DFT results

At the r²SCAN with half a core hole level, an O atom (neighbours Zn at 1.94 Å (which has 4 O), Zn at 2.00 Å (3 O), Zn at 2.00 Å (4 O), Zn at 2.13 Å (4 O); 2.59 Å from the defect) at an O vacancy (charge 0; the missing O was bonded to 4 Zn; nearest metals Zn at 1.6 Å, Zn at 1.8 Å, Zn at 1.9 Å, Zn at 2.1 Å and Zn at 3.5 Å) in amorphous In-Zn oxide (In:Zn = 1:3) (remark: such values missed their lab check; a learned potential made the glass) shows a shift of the onset of the O K-edge absorption (relative to the same atom without the defect) of 0.10 eV and a shift of the centroid of the O K-edge absorption (relative to the same atom without the defect) of 0.04 eV.
According to DD-PBE0 on HSE06 geometries, Fe on Ga's site next to S on O's site in beta-Ga2O3 (C2/m) (charge +2, spin 5/2, on the O site with 3 Ga at a mean 1.91 Å and the Ga site with 6 O at a mean 2.00 Å, about C1 symmetry, nucleus: S with 1 O at 1.67 Å, 2 Ga at 2.25 to 2.37 Å and 1 Fe at 2.63 Å, part of the defect, 2.63 Å from the atom with the most spin) (remark: the isotropic part lacks core polarization) has an isotropic ³³S hyperfine coupling a of 12.5 MHz and an axial ³³S hyperfine coupling b (A∥ = a + 2b) of 1.38 MHz.
According to transition-state theory on PBEsol with r²SCAN+rVV10's prefactor, a single Cr adatom on monolayer 1T-SnS2 (remark: the same calculation in r2SCAN+rVV10 missed its lab check on barriers; a closer site of lower spin may have been missed; the program warned about an electronic state) has a rate per path of hopping in the easiest direction (25 °C) of 1.8e-09 s⁻¹, a rate per path of hopping in the easiest direction (100 °C) of 4.4e-05 s⁻¹, a rate per path of hopping in the easiest direction (250 °C) of 4.4 s⁻¹ and a rate per path of hopping in the easiest direction (400 °C) of 2700 s⁻¹.
At the ωB97M-V/SMD//B3LYP-D4 with 12 explicit outer waters level, the monoanion [Ag(C3H3N2)2]⁻ in water solution (linear, singlet, ligand bound by 2 ring N; ligand, in any protonation state: imidazole) shows a total intrinsic atomic orbital charge on the outer waters of -0.34 e.
According to harmonic transition-state theory on rev-vdW-DF2, the surface reaction MoI4* + H* → MoI3* + HI* on an Mo/Si-terminated tetragonal MoSi2(110) slab (remark: this method missed its lab check on barriers; no saddle, and the path may rise further) has a log10 of the forward rate constant in s⁻¹ (200 °C, per site at unit coverages) of -2.6, a log10 of the forward rate constant in s⁻¹ (300 °C, per site at unit coverages) of 0.2, a log10 of the forward rate constant in s⁻¹ (400 °C, per site at unit coverages) of 2.1 and a log10 of the backward rate constant in s⁻¹ (300 °C, per site at unit coverages) of 12.8.
According to hybrid DFT (HSE06), interstitial nickel in galena (PbS) has a distance from the Ni atom to its nearest neighbour, S (charge +2) of 2.33 Å, a distance from the Ni atom to its nearest neighbour, S (charge +1) of 2.24 Å and a distance from the Ni atom to its nearest neighbour, S (charge 0) of 2.14 Å.
According to transition-state theory on PBEsol, a N monomer on W(211) (remark: the same calculation in r2SCAN+rVV10 missed its lab check on barriers) has a rate per path of hopping in the second easiest direction (25 °C) of 2.4e-07 s⁻¹, a rate per path of hopping in the second easiest direction (100 °C) of 0.0021 s⁻¹, a rate per path of hopping in the second easiest direction (250 °C) of 63 s⁻¹ and a rate per path of hopping in the second easiest direction (400 °C) of 20000 s⁻¹.
According to r²SCAN+rVV10 on rescaled rev-vdW-DF2 geometries, a single substitutional Pd impurity in the surface plane of Ru(10-11) (remark: the same calculation in rev-vdW-DF2 missed its lab check on pure metals) has a substitution energy (Pd taken from solid Pd, Ru returned to solid Ru) of -0.50 eV and a segregation energy (from the like site 4.4 Å deep, negative if this site is favored) of -1.05 eV.